First-principles data

According to LDA, BeCd3ZnTe5 (beryllium cadmium zinc telluride) (R3m) has a direction-averaged hole mass m_h (harmonic mean) of 0.184 mₑ.
According to PBEsol, ordered K0.5Na0.5NbO3 (Pm) (-1.5% biaxial strain in the (001) plane) has a static relative permittivity of 55.0. Experiment gives unstrained K0.5Na0.5NbO3 (alloy, Amm2) a static permittivity of 490 (ceramic, hot pressed).
According to OFR2, Ti5Si (titanium silicide) (R32) has a mean density of states in a window of roughly ±0.2 eV centred on E_F of 0.861 states/eV per atom.
At the r2SCAN level, NaIn3Sb2Te2 (P-4m2) shows an electron band mass of 0.07 mₑ.
At the optB88-vdW level, BaPbBO3Br (P3) shows a direction-averaged hole mass m_h (harmonic mean) of 2.202 mₑ and a largest normal-mode wavenumber at the simulation cell's Brillouin-zone center of 1193 cm^-1.
At the r2SCAN level, BeZnS2 (beryllium zinc sulfide) (Cm) shows a formation enthalpy of -1.10 eV atom⁻¹.
At the r2SCAN level, ZrNi2Si2 (zirconium nickel silicide) (I4/mmm) (+1.5% uniaxial strain along [001]) shows a phonon-induced electrical resistivity parallel to the basal plane at room temperature of 16.24 micro-ohm cm, a c-axis electron-phonon resistivity at room temperature of 8.710 micro-ohm cm, an electron-phonon coupling constant λ of 0.289 and an average distance an electron travels between collisions at room temperature of 8.573 nm.
At the r2SCAN level, magnesium zirconium trioxide (R-3) shows a calculated density of 4.680 g cm⁻³, a nearest-neighbor distance averaged over all atoms of 2.040 angstrom, a unit-cell edge length a of 5.335 angstrom, a c lattice constant of 14.12 angstrom and a mean bond length between the Zr site and its 6 nearest neighbours of 2.118 angstrom.
At the HSE06 level, Pt2Cu2AsPS4 (Cm) (at 8 GPa) shows a computed VBM–CBM gap of 0.73 eV.
At the PBEsol level, intermetallic Zr6AgGa (Pm-3) shows a VRH Poisson's ratio of 0.282, a v_L (polycrystal) of 5.022 km/s, a polycrystalline shear wave velocity of 2.765 km/s and an elastic Debye temperature θ_D of 336.8 K.
According to PBEsol, intermetallic HfPdCu (I4mm) has a ρ(300 K) of 18.2 micro-ohm cm.
At the PBEsol+SOC level, Ga2At3 (I41/amd) (remark: doubtful) shows a mean density of states in a window of roughly ±0.2 eV centred on E_F of 0.190 states/eV per atom.